Th2CoC (Cmcm), (010) surface by r2SCAN meta-GGA (remark: on the Th side of (010), nearest to Co and Th) => DFT-r2SCAN reaction barrier for N2 dissociation from the adsorbed molecular precursor 0.71 eV
La6Fe9Al5 (#140), (001) face by r2SCAN meta-GGA (remark: on (001), next to La) => DFT-r2SCAN reaction barrier for N2 dissociation from the adsorbed molecular precursor 1.21 eV, r2SCAN transition-state energy for N2 dissociation -2.525 eV
Co4Al3Ge (#47), (001) face by r2SCAN meta-GGA (remark: on the CoAl side of (001), next to Al and Co) => DFT-r2SCAN reaction barrier for N2 dissociation from the adsorbed molecular precursor 2.21 eV, kinetic barrier to dissociative adsorption of N2 gas with the r2SCAN meta-GGA 1.41 eV, r2SCAN dissociative adsorption energy of N2 (adjacent fragments) -0.69 eV, r2SCAN transition-state energy for N2 dissociation 1.409 eV
YRhZn2 (#63), (010) face by r2SCAN meta-GGA (remark: on (010), next to Y and Zn) => DFT-r2SCAN reaction barrier for N2 dissociation from the adsorbed molecular precursor 0.92 eV, kinetic barrier to dissociative adsorption of N2 gas with the r2SCAN meta-GGA 0.42 eV, r2SCAN dissociative adsorption energy of N2 (adjacent fragments) -0.49 eV, r2SCAN transition-state energy for N2 dissociation 0.416 eV